{"formula": "MgV2S4", "sg": "Fd-3m", "case": "spins parallel", "xc": "LDA", "magnetic moment [μ_B/atom]": 0.57}
{"formula": "Al₂Ba₃GeSi", "sg": "Imm2", "xc": "r²SCAN", "unit cell dimension a [Å]": 4.323, "length of lattice vector b [Å]": 5.151, "cell length c [Å]": 19.99, "mass density [g/cm³]": 4.227, "mean nearest-neighbour (NN) spacing [Å]": 2.981}
{"formula": "YLiI₄", "sg": "C2/m", "xc": "HSE06+D3", "calculated band gap Eg [eV]": 2.28}
{"formula": "HgZnMg₂Se₄", "sg": "Cm", "xc": "LDA", "calculated band gap Eg [eV]": 0.87}
{"formula": "C₄H₈N₁₀O₈", "sg": "P-1", "xc": "LDA", "remark": "doubtful", "directional harmonic mean hole mass ⟨1/mh*⟩⁻¹ [m_e]": 3.746}
{"formula": "ScLiNaSbS₄", "sg": "P2/m", "xc": "GGA-PBEsol", "conduction-band effective mass [m_e]": 0.76}
{"formula": "Cs₆OSe₂", "sg": "P-3m1", "case": "under 1 GPa pressure", "xc": "HSE", "ΔV/V [%]": -5.552}
{"formula": "Ta₂N", "sg": "P-31m", "case": "under biaxial strain of -1.5% in the (0001) plane", "experiment": "unstrained Ta2N (phase not stated): band gap 0 eV (metallic, no gap)", "xc": "v2-sregTM", "calculated band gap Eg [eV]": 0.00}
{"formula": "GaCd₂CuTe₄", "sg": "Pmn2₁", "xc": "PET-OMat-S (machine-learned potential)", "lowest optical phonon frequency at Γ (imaginary shown as negative) [cm^-1]": 29.64}
{"formula": "Mo₂Ta₃CN₄", "sg": "P3m1", "xc": "PET-OMat-S (machine-learned potential)", "remark": "without LO-TO splitting", "highest optical phonon frequency at Γ [cm^-1]": 690}
{"formula": "Cu₂Ca₃O₄Cl₂", "sg": "I4/mmm", "case": "under biaxial strain of +1% in the (100) plane", "xc": "rev-vdW-DF2", "N(E) within ~0.4 eV of EF [states/eV per atom]": 0.145}
{"formula": "TaKN₂", "sg": "Fd-3m", "xc": "r²SCAN", "conduction-band effective mass [m_e]": 0.46}